According to r2SCAN+rVV10, ZrO2 (polar orthorhombic Pca2₁) doped with Mg on 6.25% of the cation sublattice and charge-balanced by vacancies on 3.12% of O sites ((111) thin film, in-plane biaxial strain 0%, one Zr30Mg2O62 quasirandom supercell, homogeneous ferroelectric switching with the path passing through the tetragonal polymorph) (remark: the tetragonal structure is distorted) has a volume per cation site (at the transition state) of 33.84 Å³ and a calculated band gap (at the transition state) of 4.37 eV.
At the r2SCAN+rVV10 level, HfO2 (polar orthorhombic Pca2₁) doped with Gd on 6.25% of the cation sublattice and charge-balanced by vacancies on 1.56% of O sites ((111) thin film, in-plane biaxial strain 0%, one Hf30Gd2O63 quasirandom supercell, homogeneous ferroelectric switching along the polar/spacer layer-exchange path) (remark: 4f levels left out) shows a volume per cation site (at the transition state) of 33.48 Å³ and a calculated band gap (at the transition state) of 4.21 eV.
According to r2SCAN+rVV10, layered hexagonal Zn0.67Mg0.33O with Sc donors on 4.17% of the cation sublattice and compensating metal-site vacancies on 2.08% of it, flat layers imposed (σ = 0, single SQS configuration, Zn29Mg16Sc2O48) has a volume per cation site of 22.33 Å³ and a c/a ratio of 1.254.
According to r2SCAN+rVV10, La-doped wurtzite ZnO with La on 12.5% of cation sites and charge-compensating vacancies on 6.25% of cation sites (σ = 0, Zn39La6O48 SQS (one configuration), lowest path found for P reversal of 48 f.u., no constraint on the path) has a volume per cation site (at the transition state) of 24.72 Å³, a c/a ratio (at the transition state) of 1.547 and a calculated band gap (at the transition state) of 1.50 eV.
According to r2SCAN+rVV10, Be-Sn co-doped h-BN-like AlN (8.33% Be, 8.33% Sn of cation sites), constrained to be planar (σ = 0, single SQS configuration, Al40Be4Sn4N48) has a volume per cation site of 19.97 Å³ and a c/a ratio of 1.302.
According to r2SCAN+rVV10, wurtzite AlN with Ca on 16.7% of the cation sites and Hf on 16.7% of the cation sites ((0001) film at +2% biaxial strain, one quasi-random Al32Ca8Hf8N48 cell, uniform polarization reversal through the layered hexagonal structure) has a volume per cation site (at the transition state) of 22.28 Å³, a c/a ratio (at the transition state) of 1.352 and a calculated band gap (at the transition state) of 1.17 eV.
According to r2SCAN+rVV10, antipolar orthorhombic (Pbca) HfO2 with Mg on 3.12% of the cation sites and Ta on 6.25% of the cation sites (stress-free, one quasi-random Hf29Ta2MgO64 cell) has a volume per cation site of 32.66 Å³.
At the r2SCAN+rVV10 level, Zn/W co-substituted wurtzite GaN with cation-site fractions of 6.25% Zn and 2.08% W (σ = 0, Ga44Zn3WN48 SQS (one configuration), lowest path found for P reversal of 48 f.u., no constraint on the path) shows a volume per cation site (at the transition state) of 23.38 Å³, a c/a ratio (at the transition state) of 1.645 and a calculated band gap (at the transition state) of 1.80 eV.
According to r2SCAN+rVV10, La/V-codoped HfO2 in the antipolar Pbca phase, 3.12 cation% La and 3.12 cation% V (σ = 0, single SQS configuration, Hf30LaVO64) has a volume per cation site of 33.06 Å³.
According to r2SCAN+rVV10, polar orthorhombic (Pca21) HfO2 with N on 3.12% of the anion sites and compensating vacancies on 1.56% of the O sites ((001) film at -2% biaxial strain, Hf32O61N2 cell, uniform polarization reversal with the polar and spacer layers swapping roles) has a volume per cation site (at the transition state) of 32.30 Å³ and a calculated band gap (at the transition state) of 3.87 eV.
According to r2SCAN+rVV10, Zr-doped wurtzite Al0.75Sc0.25N with Zr on 6.25% of cation sites and charge-compensating vacancies on 2.08% of cation sites (biaxially strained (-2%) (0001) film, single Al32Sc12Zr3N48 SQS, coherent polarization reversal through the layered hexagonal phase) has a volume per cation site (at the transition state) of 20.64 Å³, a c/a ratio (at the transition state) of 1.441 and a calculated band gap (at the transition state) of 2.00 eV.
According to r2SCAN+rVV10, Mg/Zr co-substituted wurtzite AlN with cation-site fractions of 8.33% Mg and 8.33% Zr (biaxially strained (+2%) (0001) film, single Al40Mg4Zr4N48 SQS, coherent polarization reversal through the layered hexagonal phase) has a volume per cation site (at the transition state) of 19.91 Å³, a c/a ratio (at the transition state) of 1.355 and a calculated band gap (at the transition state) of 2.02 eV.
According to r2SCAN+rVV10, wurtzite GaN with In on 8.33% of the cation sites ((0001) film at +1% biaxial strain, one quasi-random Ga44In4N48 cell, lowest unconstrained path found for polarization reversal in 48 formula units) has a volume per cation site (at the transition state) of 24.00 Å³, a c/a ratio (at the transition state) of 1.632 and a calculated band gap (at the transition state) of 1.86 eV.
According to r2SCAN+rVV10, cation-codoped polar orthorhombic HfO2 containing Si (6.25% of cation sites) and Sn (6.25% of cation sites) (stress-free, one SQS (Hf28Si2Sn2O64), homogeneous switching, polar layers become spacers and spacers become polar) (remark: the polar phase is strongly distorted) has a volume per cation site (at the transition state) of 34.35 Å³ and a calculated band gap (at the transition state) of 4.87 eV.
At the r2SCAN+rVV10 level, antipolar orthorhombic (Pbca) ZrO2 with Ce on 12.5% of the cation sites (clamped to the polar phase's (111) plane at -2% biaxial strain, in its own lowest orientation, one quasi-random Zr28Ce4O64 cell) shows a volume per cation site of 33.97 Å³ and a mean in-plane stress (positive if tensile) of -6.6 GPa.
According to r2SCAN+rVV10, Mg/Si co-substituted wurtzite AlN with cation-site fractions of 16.7% Mg and 16.7% Si (biaxially strained (-1%) (0001) film, single Al32Mg8Si8N48 SQS, coherent polarization reversal through the layered hexagonal phase) has a volume per cation site (at the transition state) of 18.69 Å³, a c/a ratio (at the transition state) of 1.470 and a calculated band gap (at the transition state) of 3.62 eV.